formula	system	theory	remark	effective Hubbard correlation energy U of the defect at charge -1 [eV]
O interstitial near the SiO2/Si3N4 interface	5.5 Å into the amorphous SiO2 from interface 1, bonded to 2 Si at charge 0, bonded to 2 Si at charge -2	HISS	one site in one model; the defect moves or rebonds away from this site; not converged with the cell's size; its depth differs with its charge; the same calculation in HSE06 missed its lab check	0.24